Simulation summary

Ge1 Pt2 (P4/nmm, #129) by r2SCAN → absorption of a small sphere in water (400 to 700 nm) 15 μm²/μm³, absorption of a small sphere in water (700 to 1350 nm) 3.7 μm²/μm³
Ir1 Pd2 Y3 (Cmmm, #65) by r2SCAN → absorption of a small sphere in water (400 to 700 nm) 27 μm²/μm³, absorption of a small sphere in water (700 to 1350 nm) 6.7 μm²/μm³
C2 Hf1 Nb1 (P4/mmm, #123) by r2SCAN → absorption of a small sphere in water (400 to 700 nm) 13 μm²/μm³, absorption of a small sphere in water (700 to 1350 nm) 12 μm²/μm³
Al1 Au2 Mg1 (P63/mmc, #194) by r2SCAN → absorption of a small sphere in water (400 to 700 nm) 18 μm²/μm³, absorption of a small sphere in water (700 to 1350 nm) 5.7 μm²/μm³
Pd2 Sn3 Y3 (Cmcm, #63) by r2SCAN → absorption of a small sphere in water (400 to 700 nm) 17 μm²/μm³, absorption of a small sphere in water (700 to 1350 nm) 6.2 μm²/μm³
Ga1 In3 (P4/mmm, #123) by r2SCAN → absorption of a small sphere in water (400 to 700 nm) 3.4 μm²/μm³, absorption of a small sphere in water (700 to 1350 nm) 0.92 μm²/μm³
Zr5Si3S (P63/mcm) by r2SCAN → absorption of a small sphere in water (400 to 700 nm) 13 μm²/μm³, absorption of a small sphere in water (700 to 1350 nm) 5.4 μm²/μm³
Cu3 Ni1 Y3 (C2/m, #12) by r2SCAN → absorption of a small sphere in water (400 to 700 nm) 23 μm²/μm³, absorption of a small sphere in water (700 to 1350 nm) 5.3 μm²/μm³
Sn1 Y2 Zn2 (P4/mbm, #127) by r2SCAN → absorption of a small sphere in water (400 to 700 nm) 16 μm²/μm³, absorption of a small sphere in water (700 to 1350 nm) 5.0 μm²/μm³
Ga3 Hf2 Zn3 (Pmmm, #47) by r2SCAN → absorption of a small sphere in water (400 to 700 nm) 9.2 μm²/μm³, absorption of a small sphere in water (700 to 1350 nm) 6.8 μm²/μm³
Cd2 Y1 (P6/mmm, #191) by r2SCAN → absorption of a small sphere in water (400 to 700 nm) 23 μm²/μm³, absorption of a small sphere in water (700 to 1350 nm) 6.8 μm²/μm³
Al1 Ba3 In1 Si2 (Imm2, #44) by r2SCAN → absorption of a small sphere in water (400 to 700 nm) 12 μm²/μm³, absorption of a small sphere in water (700 to 1350 nm) 4.7 μm²/μm³
Ta3Cr2Ru (P4/mmm) by r2SCAN → absorption of a small sphere in water (400 to 700 nm) 8.5 μm²/μm³, absorption of a small sphere in water (700 to 1350 nm) 4.1 μm²/μm³
Ga5 Ge1 Rh6 (Cmmm, #65) by r2SCAN → absorption of a small sphere in water (400 to 700 nm) 16 μm²/μm³, absorption of a small sphere in water (700 to 1350 nm) 6.5 μm²/μm³
Sc4BSeS2 (I-4m2) by r2SCAN → absorption of a small sphere in water (400 to 700 nm) 20 μm²/μm³, absorption of a small sphere in water (700 to 1350 nm) 9.5 μm²/μm³
Ga2 La1 Rh2 Y1 (P-3m1, #164) by r2SCAN → absorption of a small sphere in water (400 to 700 nm) 19 μm²/μm³, absorption of a small sphere in water (700 to 1350 nm) 5.6 μm²/μm³